{"compound": "clean (110) surface of molybdenum in comparison with amorphous SiO2 bearing 4.1 OH per square nanometer", "system": "initial uptake of bis(tert-butylimido)bis(dimethylamido)molybdenum after the inhibitor (dimethylamino)trimethylsilane (100 Pa; a full layer wherever it stays), gas-phase precursor at a pressure of 10 Pa", "method": "transition-state theory on optB88-vdW//r2SCAN+rVV10 (no better than guessing on published processes)", "remark": "r2SCAN+rVV10 missed its lab check on sticking probabilities; first steps on ideal surfaces, not a film's selectivity; one patch of a glass that a learned potential made; the slab has a lower form; this approach missed its lab check on selectivity; uptake on Mo(110) may be too low; uptake on SiO2 is rough", "log10 of the uptake rate ratio of Mo(110) to SiO2 at 150 °C": 12.4, "log10 of the uptake rate ratio of Mo(110) to SiO2 at 250 °C": 9.8}